DFT results

Crystal  Space group  Case  Theory  Remark  Result
insertion reaction SiCl(CH3)3 + GeH2 → CH3GeH2SiCl(CH3)CH3 in the gas phase  -  -  PW6B95-D3(BJ)//ωB97X-D3(BJ)  -  enthalpy change of the reaction at 298 K -144.9 kJ/mol
diamond (carbon)  -  complex of a Sn substitutional and a N substitutional, most stable configuration of each charge state  HSE  -  lowest principal value of the elastic dipole tensor for q = +1, E_F = E_VBM (positive = expansive) 44.0 eV; P_2 (principal elastic dipole components ordered P_1 ≤ P_2 ≤ P_3, positive = expansive), q = +1, E_F = E_VBM 48.2 eV; highest elastic dipole principal value for the defect with charge +1, Fermi level at the top of the valence band (expansion positive) 48.2 eV
inward diffusion of H at the W(100) surface  -  1.2 H atoms/nm², from its most stable site on the surface to that up to 2.15 Å deep, no tunneling  r2SCAN+rVV10 + harmonic transition-state theory on rescaled rev-vdW-DF2 geometries and vibrations  the same calculation in rev-vdW-DF2 missed its lab check  rate constant at 200 °C expressed as log₁₀(k/s⁻¹) -6.2; rate constant at 300 °C expressed as log₁₀(k/s⁻¹) -2.8; rate constant at 400 °C expressed as log₁₀(k/s⁻¹) -0.4
a-InGaO (In:Ga = 1:2)  -  Ga atom (bonded to 5 O; 2.56 Å from the defect) at an O vacancy holding two H (charge +2; as one H on metal and a hydroxyl; the missing O was bonded to 2 In and 1 Ga; nearest metals Ga at 1.9 Å, In at 2.7 Å, Ga at 3.0 Å, Ga at 3.2 Å and In at 3.4 Å)  LAK on r2SCAN geometries  such values missed their lab check; a learned potential made the glass  ⁷¹Ga QCC (C_Q) -11.5 MHz
MoSi2  I4/mmm  Ca migration by the vacancy mechanism, on Si's site, paired with a vacancy of Si  r²SCAN  -  q_Bader(Ca) at the transition state 1.08 e; magnetic moment of Ca at the transition state 0 Bohr magnetons; relaxation volume ΔV_rel at the transition state 10.1 Å^3; d_min(Ca-Mo) at the TS 2.53 Å; d_min(Ca-Si) at the TS 2.68 Å
zincblende cadmium telluride  F-43m, No. 216  Zn-on-Cd substitution, most stable configuration of each charge state  DD-r2SCAN  not checked against measurements  isotropic elastic dipole in charge state 0 (positive for lattice expansion) -3.7 eV
orthorhombic titanium disilicide  Fddd, No. 70  iridium atoms randomly occupying titanium lattice sites, concentration 36% on the titanium sublattice, 11.9 per 100 sites overall  LDA on PBEsol geometries  a cell changed shape, which a film might not allow  g(E_F), electronic density of states per atom at the Fermi level 0.34 states/(eV atom)
Al2O3 layer on the (0001) surface of Al0.25Ga0.75N  -  O vacancy (charge +2; 2.7 Å into the amorphous Al2O3 from the interface at the Ga face (0001) of Al0.25Ga0.75N; nearest its centre are O at 1.5 Å, Al at 1.7 Å and Al at 1.9 Å) in a stack  PBEsol on HSE06 geometries  atoms' shifts narrowly missed their lab check; one small model of the interface; the glass has partly ordered  initial-state contribution to the defect-induced O 1s binding-energy shift of an atom 2.4 Å from the defect's center 0.80 eV; initial-state contribution to the defect-induced Al 2p binding-energy shift of an atom 2.5 Å from the defect's center 0.44 eV; initial-state contribution to the defect-induced O 1s binding-energy shift of an atom 2.6 Å from the defect's center 0.93 eV; initial-state contribution to the defect-induced O 1s binding-energy shift of an atom 2.7 Å from the defect's center 0.77 eV; initial-state contribution to the defect-induced O 1s binding-energy shift of an atom 2.8 Å from the defect's center 0.69 eV; initial-state contribution to the defect-induced O 1s binding-energy shift of an atom 3.0 Å from the defect's center 0.63 eV
CoFe  Pm-3m  in tension along [110], other stresses relaxed  RPBE  the same calculation in PBEsol missed its lab check; in PBEsol an instability sets in before the peak  ideal tensile strength (first maximum of the true stress) 32.4 GPa
Si adatom on Pt(111)  -  -  transition-state theory on RPBE with r2SCAN+rVV10's prefactor  the same calculation in r2SCAN+rVV10 missed its lab check on barriers  surface-diffusion hop rate per path, lowest-barrier direction, 25 °C 1.5e+07 s⁻¹; surface-diffusion hop rate per path, lowest-barrier direction, 100 °C 1.9e+08 s⁻¹; surface-diffusion hop rate per path, lowest-barrier direction, 250 °C 3.6e+09 s⁻¹; surface-diffusion hop rate per path, lowest-barrier direction, 400 °C 1.8e+10 s⁻¹
a-HfO2-coated a-InGa3Zn2O8  -  O atom (bonded to 3 Hf at 2.05 to 2.21 Å; 3.1 Å from the defect's centre; 3.4 Å into the amorphous HfO2 from the interface) at an O vacancy with added 2 F (charge 0; 1.4 Å into the amorphous HfO2 from the interface) in a stack  PBEsol ΔSCF on HSE06 geometries  atoms' shifts narrowly missed their lab check; one small model of the interface; includes a wider rearrangement of the stack  oxygen 1s binding energy minus its average over the interior of the amorphous HfO2 lacking the defect -0.45 eV; O 1s binding energy shift due to initial-state effects, relative to the line averaged over the interior of the amorphous HfO2 before the defect is introduced -0.44 eV; core-hole relaxation contribution to the O 1s chemical shift vs. the defect-free a-HfO2 interior average -0.01 eV
hexagonal La2O3  P-3m1  Cu on La's site, charge +2, spin 1, about C1 symmetry, nucleus: La with 7 O at 2.33 to 2.77 Å, 2.75 Å from the atom with the most spin  r2SCAN on HSE06 geometries  a lower, rearranged state exists; the isotropic part lacks core polarization  ¹³⁹La isotropic hyperfine coupling constant -12.0 MHz; b(¹³⁹La) (A∥ = a_iso + 2b) 0.91 MHz